Task: estimate the r2SCAN on r2SCAN+rVV10 geometries result for a surface Hf atom (bonded to 6 O, and to As of the adsorbate; 1.9 Å below the adsorbate-free surface's top heavy atom) beside intact adsorbed AsH3 on HfO₂(1̄11) (monoclinic, hydroxylated, 2.3 terminal OH nm⁻² + 2.3 bridging OH nm⁻²) (surface concentration Γ = 0.76 nm⁻²).
Answer: Bader charge on Hf in the ground state 2.61 e and Bader charge on Hf in the core-hole state, including the charge of the hole 2.72 e

Q: What does r2SCAN+rVV10 give for isolated Hf atom on defective free-standing ML 1T-HfS₂ (one V_S, upper S sublayer) (adsorption site on approach from below)?
A: The electrons lost by Hf according to Bader charge analysis is 1.17 e, the site-projected moment of Hf (Hirshfeld scheme) is 0.00 Bohr magnetons, the total magnetization is 0 Bohr magnetons, the shortest Hf–S interatomic distance is 2.39 angstrom and the nearest-neighbor Hf-Hf distance is 3.02 angstrom.

Task: estimate the r2SCAN on r2SCAN+rVV10 geometries result for a Hf atom (bonded to 4 Cl, and to 2 O of the surface) of intact adsorbed HfCl4 on Si(100)-(2×1) with one OH and one H coadsorbed on each dimer in a non-alternating arrangement along the row (surface concentration Γ = 0.85 nm⁻²) (remark: less sure, as electrons probably drifted into a level that the hole pulls down).
Answer: Bader charge on Hf in the core-hole state, including the charge of the hole 2.44 e and core-hole-induced increase in the adsorbate's Bader electron count (overestimates CT) 0.22

Task: estimate the r2SCAN on r2SCAN+rVV10 geometries result for a Hf atom (bonded to 4 Br, and to N of the surface) of intact adsorbed HfBr4 on (0001) face of beta-Si₃N₄ bearing 6.0 NH₂ and 6.0 NH species per square nanometre (surface concentration Γ = 0.67 nm⁻²).
Answer: Bader charge on Hf in the ground state 2.27 e

Q: What does r2SCAN+rVV10 give for Hf adatom on a free-standing 1H-WS₂ monolayer with a nearest-neighbour S divacancy in the top layer (adsorption site on approach from below)?
A: The electrons lost by Hf according to Bader charge analysis is 1.34 e, the site-projected moment of Hf (Hirshfeld scheme) is 1.30 Bohr magnetons, the total magnetization is 2 Bohr magnetons, the shortest Hf–S interatomic distance is 2.36 angstrom and the shortest Hf–W interatomic distance is 3.29 angstrom.

Task: estimate the r2SCAN on r2SCAN+rVV10 geometries result for a Hf atom (in a molecule with no bond to the surface; bonded to 4 N) of intact adsorbed Hf(NEt2)4 on silanol-terminated SiO₂ (α-cristobalite, (101) face) with 4.9 single ≡Si–OH sites per nm² (surface concentration Γ = 0.61 nm⁻²) (remark: at best metastable, as a reacted form is lower).
Answer: Bader charge on Hf in the ground state 2.32 e, Bader charge on Hf in the core-hole state, including the charge of the hole 2.30 e and core-hole-induced increase in the adsorbate's Bader electron count (overestimates CT) 0.08

Task: estimate the r2SCAN on r2SCAN+rVV10 geometries result for a Hf atom (in C6H18HfN3; bonded to 3 N, and to 3 Ru of the surface) of the adsorbed product of the step Hf(NMe2)4 → Hf(NMe2)3* + NMe2* on pristine Ru(0001) (surface concentration Γ = 0.99 nm⁻²) (remark: the product may have lower forms).
Answer: Bader charge on Hf in the ground state 2.03 e, Bader charge on Hf in the core-hole state, including the charge of the hole 1.76 e and core-hole-induced increase in the adsorbate's Bader electron count (overestimates CT) 1.10

Q: What does r2SCAN give for the oxygen–oxygen complex (Oᵢ–Oᵢ) in HfZrO₄ [Pc] (polar orthorhombic phase, Hf and Zr in alternate (001) planes, charge 0, on the O site with 2 Zr at 2.04 to 2.16 Å and 1 Hf at 2.13 Å, atom: Hf with 8 O at 2.04 to 2.66 Å, 2.7 Å from the defect)?
A: The ground-state Bader charge of Hf is 2.66 e and the defect-induced change in the Bader charge on hafnium is 0.00 e.